Calculations on a neutral carbon-site vacancy (v_C) (site 5 of 10) in GaVC2 [Cm] (supercell of 40 atoms) with PBEsol yield a mean outward NN displacement Δr around the defect of -0.045 angstrom and a largest host-atom relaxation distance of 0.084 angstrom. With PBEsol, we obtain for a neutral lanthanum antisite on the yttrium site (La_Y) in LaYAl2O6 [R32] (supercell of 40 atoms) a mean outward NN displacement Δr around the defect of 0.114 angstrom and a largest host-atom relaxation distance of 0.114 angstrom. With r2SCAN, we obtain for a neutral germanium-site vacancy (V_Ge) (site 4 of 6) in Ge2SeTe [P3m1] (supercell of 36 atoms) (remark: doubtful: the result may have an error that comes from the set-up or the analysis) a mean outward NN displacement Δr around the defect of 0.263 angstrom. With PBE, we obtain for a neutral aluminum-site vacancy (V_Al) (next to 1 As and 3 Sb) in Al2AsSb [R3m] (supercell of 28 atoms) a mean outward NN displacement Δr around the defect of -0.333 angstrom and a largest host-atom relaxation distance of 0.420 angstrom. Calculations on a neutral arsenic-site vacancy (V_As) in CuAu-ordered Ga2PAs (supercell of 32 atoms) with PBEsol yield a mean outward NN displacement Δr around the defect of -0.328 angstrom and a largest host-atom relaxation distance of 0.449 angstrom. Calculations on a neutral phosphorus-site vacancy (V_P) (site 3 of 4) in Ga3Al2P4As [Cm] (supercell of 30 atoms) with PBEsol yield a mean outward NN displacement Δr around the defect of -0.226 angstrom and a largest host-atom relaxation distance of 0.298 angstrom. Calculations on a neutral Sc vacancy in ScBiO2S [P-6m2] (30-atom cell) with r2SCAN yield a mean outward NN displacement Δr around the defect of 0.378 angstrom and a largest host-atom relaxation distance of 0.500 angstrom. Calculations on a neutral lithium-site vacancy (V_Li) in LiAl [R-3m] (32-atom simulation cell, +2% equibiaxial strain parallel to (111)) with PBEsol yield a mean outward NN displacement Δr around the defect of -0.127 angstrom and a largest host-atom relaxation distance of 0.231 angstrom. Calculations on a neutral indium-site vacancy (V_In) (site 2 of 2) in In2GaAl2P5 [Cm] (supercell of 30 atoms) with PBEsol yield a mean outward NN displacement Δr around the defect of -0.425 angstrom and a largest host-atom relaxation distance of 0.759 angstrom. Calculations on a neutral germanium antisite on the silicon site (Ge_Si) in GeSiO4 [Pc] (supercell of 24 atoms) with LDA yield a mean outward NN displacement Δr around the defect of 0.117 angstrom and a largest host-atom relaxation distance of 0.150 angstrom. With PBEsol, we obtain for a neutral Pd-on-Co antisite in CoPd [R-3m] (32-atom cell) a mean outward NN displacement Δr around the defect of 0.049 angstrom and a largest host-atom relaxation distance of 0.051 angstrom. Calculations on a neutral gallium antisite on the magnesium site (Ga_Mg) (site 3 of 3) in LiMg6GaO8 [P4/mmm] (supercell of 32 atoms) with PBE yield a mean outward NN displacement Δr around the defect of -0.056 angstrom and a largest host-atom relaxation distance of 0.137 angstrom. Calculations on a neutral Sb-on-Mg antisite (next to 2 Ag and 10 Mg) in Mg14AgSb [P-6m2] (32-atom cell) with r2SCAN yield a mean outward NN displacement Δr around the defect of 0.005 angstrom and a largest host-atom relaxation distance of 0.125 angstrom. Calculations on a neutral selenium-site vacancy (V_Se) (next to 3 Cd and 1 Zn) in CdZn3S2Se2 [P3m1] (supercell of 32 atoms) with PBEsol yield a mean outward NN displacement Δr around the defect of -0.266 angstrom and a largest host-atom relaxation distance of 0.556 angstrom. Calculations on a neutral cobalt-site vacancy (V_Co) in CoSbS [P2_13] (supercell of 24 atoms) with r2SCAN yield a mean outward NN displacement Δr around the defect of 0.047 angstrom and a largest host-atom relaxation distance of 0.145 angstrom. Calculations on a neutral ruthenium-site vacancy (V_Ru) in RuNiAl2 [P4/mmm] (32-atom simulation cell, -3% equibiaxial strain parallel to (001)) with PBEsol yield a mean outward NN displacement Δr around the defect of -0.042 angstrom and a largest host-atom relaxation distance of 0.067 angstrom.